- HfSiC2 (space group #186), under 2.5 GPa pressure: DFT-r2SCAN calculated band gap Eg 1.4 eV
- BaSrMgSb2 (space group #36): HISS calculated band gap Eg 1.3 eV
- Ga4AlAs2P3 (space group Imm2): DFT-HSE06 calculated band gap Eg 2.1 eV
- BaAs3 (space group #12), -0.8% isotropic strain within the (001) plane: HSE12s+SOC calculated band gap Eg 0.0 eV
- CaCo2B2N (space group I4/mmm): DFT-PBEsol calculated band gap Eg 0.0 eV
- Ge2BiSbSe5 (space group #160): PBE0 (remark: doubtful) calculated band gap Eg 0.6 eV
- ScAuS2 (space group R3m): vdW-DF3-opt1 calculated band gap Eg 0.5 eV
- stannic selenide (space group #122): DFT-HSE06 calculated band gap Eg 2.3 eV; vs experiment: SnSe2 (phase not stated): band gap = 1.0 eV (indirect, bulk)